Computed values

amorphous InGaZnO4, O atom (bonded to 1 In, 1 Ga and 2 Zn; 2.97 Å from the defect) at an O vacancy holding one H (charge -1; as H on metal; the missing O was bonded to 3 In and 1 Ga; nearest metals Ga at 1.5 Å, Zn at 1.9 Å, Ga at 2.2 Å, Zn at 3.2 Å and Ga at 3.3 Å)
functional: LAK on r2SCAN geometries
remark: such values missed their lab check; a learned potential made the glass; metals trap two of the electrons, and in HSE06 such forms are almost never as stable as charge +1
oxygen-17 quadrupolar coupling C_Q: -2.40 MHz

diamond-cubic germanium (space group Fd-3m, cubic), Mg at an interstitial site (Mg(i)), dopant-favourable growth limit, μ_Mg − μ_Mg(elemental) = -0.53 eV
functional: r2SCAN with HSE06 band edges + a hydrogenic model with r2SCAN's band mass
remark: an unsure finite-size correction; a lower state may be missing; not checked against measurements
formation energy at the VBM for charge state +1: 2.41 eV
formation energy at the VBM for charge state 0: 3.17 eV

isolated neutral Cs–Pb diatomic system, lowest electronic state found, relative to the separated-atom limit
functional: scalar-relativistic PBE0
remark: not checked against measurements; lacks spin-orbit coupling, which matters here
interatomic potential at 1.2 Å: 171.3 eV
interatomic potential at 1.3 Å: 116.9 eV
interatomic potential at 1.4 Å: 81.12 eV
interatomic potential at 1.5 Å: 56.97 eV
interatomic potential at 1.6 Å: 40.28 eV
interatomic potential at 1.8 Å: 20.26 eV

amorphous GaZnO_x (Ga/Zn = 2/1), O atom (bonded to 2 Ga and 1 Zn; 3.89 Å from the defect) at an O vacancy (charge +2; the missing O was bonded to 3 Ga; nearest metals Ga at 2.2 Å, Ga at 2.2 Å, Ga at 2.8 Å, Ga at 3.3 Å and Zn at 3.4 Å)
functional: HSE06 on r2SCAN geometries
remark: such values missed their lab check; a learned potential made the glass; includes a lasting rearrangement of the glass
oxygen-17 quadrupolar coupling C_Q: 6.14 MHz

the gas-phase dissociation Htfac⁺ (rearranged) → CH3C(O)CHC(CF2)OH⁺ + F, parent molecule: trifluoroacetylacetone (enol)
functional: ωB97M-V//ωB97X-D3(BJ)
remark: not checked against measurements
0 K dissociation energy: 3.57 eV

amorphous In-Zn oxide (In:Zn = 1:5), Zn atom (bonded to 4 O; 3.48 Å from the defect) at interstitial H (charge -1; as H on metal; nearest metals Zn at 1.7 Å, Zn at 1.9 Å, Zn at 2.3 Å, Zn at 2.6 Å and Zn at 3.1 Å)
functional: r2SCAN meta-GGA
remark: such values missed their lab check; a learned potential made the glass; usually not the lowest form at this charge
⁶⁷Zn NQCC (C_Q): 34.4 MHz
quadrupole asymmetry parameter η: 0.16

NO* on Si-terminated TiSi2(021) (C49 phase, cell with a < c < b)
functional: rev-vdW-DF2
remark: the surface itself rearranges
ΔZPVE on adsorption: 0.05 eV
net Bader charge of the adsorbate: -2.10 e
adsorption-induced work function change at a coverage of one adsorbate per 1.36 nm²: -0.09 eV
wavenumber of the stiffest harmonic adsorbate mode: 648 cm^-1

monoclinic hafnia (space group P21/c, monoclinic), substitutional Ti on the Hf site (TiHf), zero net charge
functional: HSE06 hybrid DFT
interatomic distance r(Ti–O) to the 7th closest O atom: 2.31 angstrom
Ti–O stretching force constant for the 7th nearest O atom: -3.7 eV/Å²

Si-terminated MnP-type NiSi(001) with one adsorbed H atom per cell, cut with its top layer 0.59 Å above the next (Ni) layer, 103 Å² surface cell
functional: r2SCAN + Boltzmann transport
remark: this method missed its lab check on pure metals; the bare face reconstructs in this cell
1 - p (0 for a specular surface): 0.478
one surface's contribution to (ρ − ρ0)d in a thick film, averaged over all current directions: 8.45 μΩ cm nm
surface-scattering contribution to the resistivity–thickness product per surface, thick-film limit, current along [010]: 10.16 μΩ cm nm
surface-scattering contribution to the resistivity–thickness product per surface, thick-film limit, current along [100]: 6.72 μΩ cm nm
diffuse-scattering cross-section of a single defect: 5.3 Å²
defect-induced increase in the resistivity-thickness product, scaled to a defect density of 1 nm⁻²: 0.94 μΩ cm nm

surface step cyclo[CH2CH2CH2CH2CH2CH]* → cyclo[CH2CH2CH2CH2CHCH]* + H* on the Ru/Si-terminated CsCl-type RuSi(110) surface
functional: RPBE//rev-vdW-DF2
remark: not checked against measurements
reaction energy for separately adsorbed reactants and products: 0.15 eV

*HCN → *CN + *H over Ir(211)
functional: rev-vdW-DF2
remark: not checked against measurements
reaction energy for separately adsorbed reactants and products: -0.40 eV

a regular O atom near the interface of amorphous HfO2 on amorphous In2O3, 5.5 Å into the amorphous HfO2 from interface 2, total charge +1, reaction: O-H → H on another O, sought towards the channel's middle
functional: HSE06 hybrid DFT
remark: one path at one site in one model; the reactants have a lower arrangement; not checked against measurements
ETS − EIS: 0.31 eV
reaction energy, ΔE: 0.18 eV

gas-phase dissociative electron attachment e⁻ + RhCp(CNMe) → RhCp⁻ + CNMe, CNMe: methyl isocyanide
functional: B2GP-PLYP-D3(BJ)//ωB97X-D3(BJ)
remark: not checked against measurements; a ground state's spin is unsure
thermodynamic energy threshold E_thr at 0 K: 1.40 eV

Hf0.5Zr0.5O2(001) thin-film capacitor (monoclinic P21/c phase, Ru(0001) electrodes, short-circuited), 8 cation planes thick, ordered alloy, clamped to the polar phase's lattice, twofold axis a along the polar phase's long axis, hcp Ru strained to fit the film, abrupt single-domain model
functional: r2SCAN+rVV10
remark: not checked against measurements; the electrode is strained by up to 5.9%
Pz(mid-film structure) − Pz(cubic fluorite) at zero field: 0.0 μC/cm2
displacement field D in the middle of the film: 0.0 μC/cm2
out-of-plane lattice strain in the center of the film relative to bulk under the same in-plane strain: 0.4 %

Hf3Nb2Ga3 (space group P63/mcm, hexagonal), r2SCAN lattice parameters and atomic positions
functional: r2SCAN + Boltzmann transport with a constant mean free path
remark: not checked against measurements
[ρ(B) − ρ(0)]/ρ(0) (orbital, B ⊥ J, mean of three axes, Bλ = 100 T nm): 3.0 %
[ρ(B) − ρ(0)]/ρ(0) (orbital, B ⊥ J, mean of three axes, Bλ = 1000 T nm): 61 %
orbital magnetoresistance with field parallel to current (average of three axes, B times mean free path = 100 T nm): 1.5 %
orbital magnetoresistance with field parallel to current (average of three axes, B times mean free path = 1000 T nm): 24 %

MgCl2(10-14) surface, reaction MgI* + Cl* + HI(g) → MgI2* + HCl(g) at a top Mg atom (originally bonded to 5 Cl), surface area of 1.56 nm² per cell
functional: RPBE//r2SCAN+rVV10
remark: not checked against measurements
energy of reaction for ligand uptake: 0.30 eV

WO3 (space group P21/c), interstitial N
functional: r2SCAN meta-GGA
remark: the spin is unsure; a lower state may be missing
number of unpaired electrons per defect of charge +3: 0.0
number of unpaired electrons per defect of charge +1: 0.0
number of unpaired electrons per defect of charge 0: 1
μ_N in the PAW sphere at defect charge state q = 0: 0.33 Bohr magnetons

bcc molybdenum, Mo-vacancy-assisted migration of Mo-site Ru, path: the lowest for long-range travel
functional: r2SCAN meta-GGA
E_mig: 1.33 eV

gas-phase ion-pair formation e⁻ + Zr(OiPr)2 → Zr(OiPr)⁺ + OiPr⁻ + e⁻
functional: PBE0-D3(BJ)//ωB97X-D3(BJ)
remark: not checked against measurements; a ground state's spin is unsure
thermodynamic energy threshold E_thr at 0 K: 8.98 eV

formation of the CClBr⁺/Cl⁻ ion pair in electron collisions with free CCl2Br molecules
functional: CCSD(T)//ωB97X-D3(BJ)
remark: not checked against measurements
thermodynamic energy threshold E_thr at 0 K: 8.31 eV

ZnF2(110) surface, reaction Zn* + 2 F* + NH3(g) → Zn vacancy + ZnF2(NH3)(g) at a top Zn atom (originally bonded to 5 F), surface area of 1.65 nm² per cell
functional: HSE06-D3(BJ)//r2SCAN+rVV10
remark: not checked against measurements
energy of the overall reaction per atom removed: 2.66 eV

gaseous VO(OMe)3⁺, doublet, cation of: trimethoxooxovanadium
functional: ωB97X-D3(BJ)
lowest single-ligand methoxide spin population (Hirshfeld analysis): 0.04
highest single-ligand methoxide spin population (Hirshfeld analysis): 0.94

amorphous SiO2 with 4.1×10¹⁴ OH/cm², reaction O-H* + Ru(PhEt)(Et-chd) → O-Ru(Et-chd)(PhEt·H)* (Ru(PhEt)(Et-chd) = (1-ethyl-1,4-cyclohexadiene)(ethylbenzene)ruthenium), 1.45 nm² supercell, gas pressure 10 Pa
functional: transition-state theory on HSE06-D3(BJ)//r2SCAN+rVV10
remark: r2SCAN+rVV10 missed its lab check on sticking probabilities; a lower path may exist; an approximate top, which may be no true saddle; one patch of a glass that a learned potential made; the adsorbed and transition states count from slightly different forms of the surface; the product can fall back, so it assumes a further step that takes 1 s; the slab has a lower form; with estimated vibrations
log10 of the net rate per site in s⁻¹ at 150 °C, ignoring competing reactions: -6.5
log10 of the net rate per site in s⁻¹ at 250 °C, ignoring competing reactions: -8.1
log10 of the net rate per site in s⁻¹ at 350 °C, ignoring competing reactions: -9.2
log10 of the net rate per site in s⁻¹ at 450 °C, ignoring competing reactions: -10.1

wet-etch step in which HCl in water breaks the Si-O bond of the SiO2 cluster model Si(OSiH3)F2-OSiH3, 3 extra waters included explicitly, relative to the preassociated etchant at 1 M, direct path without adduct, other than the lowest found
functional: r2SCAN-D4/SMD//B3LYP-D4
remark: this method missed its lab check
maximum Gibbs energy rise from the reactants or any minimum to a later transition state at 25 °C: 100.5 kJ/mol